Simulation summary

Hf2TiCu4Si4 in Immm | SOGGA11 (remark: doubtful: it includes the strain energy of another functional's geometry) | energy of mixing from Hf3Cu4Si4 and Ti3Cu4Si4 in the Immm structure 9.925 meV/atom